Compound & Space group & System & Method & Remark & Result \\
\hline
cubic-derived (Fm-3m) HfO$_2$ (111) film with 3 layers of metal ions and vacuum on both sides & - & bare, held to its symmetry & r²SCAN+rVV10 & not checked against measurements; keeps its phase only while its symmetry is held & mean Bader charge of the cations in cation layer 1, counted inward from the surface and averaged over the two faces 2.69 e; mean Bader charge of the cations in cation layer 2, counted inward from the surface and averaged over the two faces 2.70 e \\
N on O's site in amorphous In-Ga-Zn oxide (In:Ga:Zn = 2:1:3) & - & at an O site originally bonded to Ga at 1.86 Å, Zn at 1.99 Å, Zn at 2.07 Å, In at 2.24 Å, Fermi level at the conduction band minimum, against ½N2 and ½O2 & r2SCAN meta-GGA & a learned potential made the glass; not checked against measurements, and a related check on crystals missed; a single hole may be bound too weakly; one site in one model & formation energy in charge state 0 4.65 eV \\
amorphous In2O3 & - & O atom (bonded to 4 In; 3.05 Å from the defect) at an O vacancy (charge +2; the missing O was bonded to 3 In; nearest metals In at 2.5 Å, In at 2.9 Å, In at 3.2 Å, In at 3.6 Å and In at 3.8 Å) & r2SCAN meta-GGA & not checked against measurements; a learned potential made the glass; includes a lasting rearrangement of the glass; without the cell's charged background, about 0.2 eV higher per unit of positive charge; with the core hole its sign may differ & initial-state ΔBE(O 1s) vs. the O mean in the defect-free film 0.23 eV; initial-state contribution to the O 1s binding energy shift, referenced to the same atom with no defect present 0.16 eV \\
decomposition of surface-bound W(CH$_3$)$_3$ to surface-bound W(CH$_3$)$_2$ and CH$_3$ on silicon-terminated tetragonal WSi$_2$(112) & - & - & RPBE//rev-vdW-DF2 & this method puts whole depositions too far uphill & reaction energy relative to isolated adsorbed species, without coadsorbate interactions -2.08 eV \\
SiC & P63mc & interstitial Cu at the single Shockley stacking fault (3,1) on (0001), 4H polytype, Zhdanov numbers counted towards the Si face, charge +1, relative to its lowest site in the bulk on the polar fault's lower-energy side & r²SCAN (VASP) & not checked against measurements; uncertain by about 0.005 eV from the potential step across the fault & site energy E$_{site}$ for a position adjacent to 4 C and offset 12.3 Å from the middle of the fault toward the anion-polar face 0.001 eV; E$_{site}$ (12.3 Å from the fault midplane toward the cation face, neighbors: 4 Si + 6 C) 1.621 eV; relative energy of the site coordinated by 4 Si and 6 C atoms, 12.9 Å from the fault centre towards the anion-terminated face 1.612 eV; site energy E$_{site}$ for a position adjacent to 3 C and offset 14.8 Å from the middle of the fault toward the anion-polar face 0.321 eV \\
clean Cu(111) surface & - & reaction Ru(EtCp)(NC4H4) → Ru(NC4H4)* + EtCp* (Ru(EtCp)(NC4H4) = (ethylcyclopentadienyl)(pyrrolyl)ruthenium), 0.88 nm² cell & optB88-vdW//r²SCAN+rVV10 & not checked against measurements & reaction energy from the separated reactants to the adsorbed products -0.18 eV \\
gas-phase reaction In(allyl)3 → In(allyl)2 + allyl & - & - & a collision-limit estimate on CCSD(T)//PBE0-D3(BJ) & not checked against measurements; the program warned about an electronic state & maximum possible log10 k∞ at 200 °C, k∞ in s⁻¹ -1.5; maximum possible log10 k∞ at 300 °C, k∞ in s⁻¹ 2.2; maximum possible log10 k∞ at 400 °C, k∞ in s⁻¹ 4.8 \\
W & Im-3m & free-standing 1.75 nm thick (100) film, 11 atomic layers, 300 K, current along [011] & r2SCAN meta-GGA & not checked against measurements & ballistic conductance per width G/W at -0.2 eV relative to the Fermi level 16.8 G₀/nm; ballistic conductance per width G/W at -0.1 eV relative to the Fermi level 15.1 G₀/nm; ballistic conductance per width G/W at +0.1 eV relative to the Fermi level 15.4 G₀/nm; ballistic conductance per width G/W at +0.2 eV relative to the Fermi level 15.3 G₀/nm \\
reaction AlFI$_2$(g) + e⁻ → AlI$_2$(g) + F⁻(g) & - & - & CCSD(T)//ωB97X-D3(BJ) & not checked against measurements & 0 K thermochemical threshold energy 3.17 eV \\
baddeleyite (ZrO$_2$) & - & Bi substituting for Zr, charge -1, atom: O with 3 Zr at 2.13 to 2.22 Å and 1 Bi at 2.42 Å, 2.4 Å from the defect & HSE06 ΔSCF on r²SCAN geometries & such values missed their lab check & O 1s binding energy shift with respect to the corresponding site in the pristine bulk -0.57 eV; O 1s BE shift referenced to the mean over O sites in the pristine host -0.32 eV \\
sulfur-doped InP (F-43m) with a dopant concentration of 7.3×10²⁰ atoms/cm³ (3.7% of the phosphorus replaced) & - & periodic array of neutral dopants, at the undoped r2SCAN+rVV10 lattice, no spin-orbit coupling & TASK on r²SCAN geometries & the same calculation in HSE06 missed its lab check & calculated energy gap change due to doping, between the band edges of host character -0.113 eV \\
oxygen vacancy near the a-HfO$_2$/a-InGa$_3$Zn$_2$O$_8$ interface & - & 0.7 Å into the amorphous InGa3Zn2O8 from interface 2 & TASK & one site in one model; a metastable level in HSE06; the glass itself may hold the carrier; the same calculation in HSE06 missed its lab check & Fermi level above the amorphous InGa$_3$Zn$_2$O$_8$ VBM at which charge states +1 and 0 have equal formation energy 2.08 eV \\
an isolated pair of neutral S and Xe atoms & - & lowest electronic state found, spin-unrestricted & scalar-relativistic r²SCAN & - & S² expectation value at an internuclear distance of 3.25 Å 2.01 \\
polar Pca2₁ phase of ZrO$_2$ with 3.12 cat.% Sc and F on 1.56% of anion sites & - & stress-free, one quasi-random Zr31ScO63F cell, uniform polarization reversal with the polar and spacer layers swapping roles & r²SCAN+rVV10 & - & mean anion displacement relative to the cations 0.570 Å; effective charge per anion over the polarization reversal path -1.95 e \\
polar orthorhombic (Pca21) Hf0.5Zr0.5O2 with Fe on 18.8% of the cation sites and compensating vacancies on 4.69% of the O sites & - & stress-free, one quasi-random Hf13Zr13Fe6O61 cell & r²SCAN+rVV10 & - & ECN(Fe) 5.1; mean bond length around Fe 2.009 Å; ECN(Hf) 6.5; mean bond length around Hf 2.120 Å; ECN(Zr) 6.6; mean bond length around Zr 2.136 Å \\
amorphous InGaZnO4 of low density (5.53 g/cm³) & - & O atom (bonded to 1 In, 1 Ga and 1 Zn; 2.92 Å from the defect) at an O vacancy holding one H (charge -1; as H on metal; the missing O was bonded to 1 In, 2 Ga and 1 Zn; nearest metals Ga at 1.8 Å, In at 2.5 Å, Ga at 2.5 Å, Zn at 2.7 Å and Zn at 2.9 Å) & r2SCAN meta-GGA & not checked against measurements; a learned potential made the glass; it may ionize in a larger cell; metals trap two of the electrons, and in HSE06 such forms are almost never as stable as charge +1; includes a lasting rearrangement of the glass; without the cell's charged background, about 0.2 eV higher per unit of positive charge; with the core hole its sign may differ & initial-state ΔBE(O 1s) vs. the O mean in the defect-free film -0.92 eV; initial-state contribution to the O 1s binding energy shift, referenced to the same atom with no defect present -0.48 eV \\